Simulation summary

[HSE06 (relaxed in HSE06)] interstitial O in amorphous In-Ga-Zn oxide (In:Ga:Zn = 2:1:2) (remark: a learned potential made the glass; not checked against measurements, and a related check on crystals missed): standard deviation of the (0/-2) charge transition level over sites = 0.23 eV, standard deviation of the (0/-1) charge transition level over sites = 0.29 eV, standard deviation of the (-1/-2) charge transition level over sites = 0.24 eV, σ[ε(0/-2) − EV] over sites = 0.25 eV, σ[ε(0/-1) − EV] over sites = 0.30 eV, σ[ε(-1/-2) − EV] over sites = 0.27 eV
[HSE06-D3(BJ)//r2SCAN+rVV10] a-InGaZnO4 surface, OH coverage 6.9 nm⁻², reaction O-H* + O-Ti(OiPr)3* → (O)2Ti(OiPr)2* + iPrOH (later ligand exchange; following O-H* + Ti(OiPr)4 → O-Ti(OiPr)3* + iPrOH; the grafted Ti is bonded to one O and one OH of the surface), 1.16 nm² cell (remark: not checked against measurements; one patch of a glass that a learned potential made): energy change of reaction, final state = separated products = 0.90 eV, energy of reaction to the adsorbed products (desorption not included) = 0.02 eV, E_des of the gaseous product = 0.88 eV
[HSE06-D3(BJ)//r2SCAN+rVV10 with a CCSD(T) cluster correction] H-terminated Si(100)-(2×1) (one H per dimer atom), etch step (*Si)2(*SiH)SiH + HCl(g) → (*Si)2SiHCl + *SiH2 (HCl breaking the Si-Si dimer bond; biaxially strained by -2%), 1.14 nm² cell (remark: r2SCAN+rVV10 missed its lab check on barriers): E_act (adsorbed reactants → TS) = 1.63 eV, transition-state energy minus the sum of the isolated reactant energies = 1.48 eV, Ea (reverse) = 2.38 eV, overall forward barrier (maximum energy rise between any two states in reaction order) = 1.63 eV
[B2GP-PLYP-D3(BJ)//ωB97X-D3(BJ)] gas-phase ion-pair process e⁻ + Sb(OH)2 → Sb(OH)⁺ + OH⁻ + e⁻ (remark: not checked against measurements): 0 K thermochemical limit for the reaction = 9.56 eV
[r2SCAN-D4//ωB97X-D3(BJ)] gas-phase ion-pair formation e⁻ + Nb(NtBu)Br3 → NbBr3⁻ + NtBu⁺ (rearranged) + e⁻ (remark: not checked against measurements; the double hybrid and the other functionals disagree): 0 K thermochemical limit for the reaction = 9.29 eV
[vdW-DF2] ClF3 on an otherwise clean Co(0001) surface, coverage 1.19 per nm², reacted: split into Cl (on Co) and 3 × F (on Co), 3 Cl-F bonds opened: shortest adsorbate–surface Cl–Co distance = 2.37 Å
[DFT (r2SCAN)] NiAl in Pm-3m, in tension along [110], other stresses relaxed: volume strain εV in tension at ε = 1% = 0.4 %, volume strain εV in tension at ε = 2.5% = 1.2 %, volume strain εV in tension at ε = 5% = 2.5 %, volume strain εV in tension at ε = 7.5% = 4.0 %
[r2SCAN on r2SCAN+rVV10 geometries] β-Si3N4(0001) with 6.0 NH2 and 6.0 NH per nm², S atom (in CH3O3S, which has no bond to the surface; bonded to 3 O and C; accepting an H bond from N) of reacted MeSO3H (split into CH3O3S (with no bond to the surface) and H (on N)), coverage 0.67 per nm² (remark: other products may be lower): ground-state Bader charge of S = 3.25 e, Bader charge of S with the core hole (hole charge included) = 2.42 e, gain in QTAIM electron population of the adsorbate due to the core hole (exaggerates the charge transfer) = 0.09